Simulation summary

formula  space group  system  theory  result
HfZr3O8  Pmm2  +2% biaxial strain in the (100) plane  PBEsol  first-shell Zr bond distance (max.) 2.091 Å; strain along the (100) plane normal -1.509 %
Pb2ZrHfO6  Pmm2  +2% biaxial strain in the (001) plane  r2SCAN  first-shell Zr bond distance (max.) 2.176 Å; strain along the (001) plane normal -1.617 %
HfZrO4  Pc  -1% uniaxial strain along [010]  PBE  first-shell Zr bond distance (max.) 2.292 Å
Zr₂Hf₃C₄N  Cm, #8  (100) biaxial strain, ε = -1%  PBEsol  first-shell Zr bond distance (max.) 2.328 Å; strain along the (100) plane normal 0.513 %
Zr₂N₂O  P1, #1  [001] axis strained uniaxially by -1.5%  PBE  first-shell Zr bond distance (max.) 2.519 Å; mean ε_trans 0.365 %
ZrCu  Cm, #8  (001) biaxial strain, ε = +1.5%  PBE  first-shell Zr bond distance (max.) 3.368 Å; strain along the (001) plane normal -1.788 %
Pb2ZrSnO6  Pmm2  -  PBEsol  first-shell Zr bond distance (max.) 2.213 Å
Ru₃VZr₂Si₃  Amm2, #38  [100] axis strained uniaxially by -4.5%  PBEsol  first-shell Zr bond distance (max.) 2.954 Å; mean ε_trans 1.678 %
ZrHfCl₈  P2, #3  under 2 GPa pressure  PBE+D3(BJ)  first-shell Zr bond distance (max.) 2.652 Å; volume change -10.29 %
ZrCS  C2/m, #12  (001) biaxial strain, ε = +2%  PBE  first-shell Zr bond distance (max.) 2.729 Å; strain along the (001) plane normal -1.265 %
ZnZr2NiIn  Cmmm  at 5 GPa  PBE  first-shell Zr bond distance (max.) 2.798 Å; volume change -4.026 %
ZrO₂  Pca2₁, #29  [010] axis strained uniaxially by +1.5%  PBE  first-shell Zr bond distance (max.) 2.299 Å; mean ε_trans -0.414 %
TiZr2O6  Immm  -  PBE  first-shell Zr bond distance (max.) 2.219 Å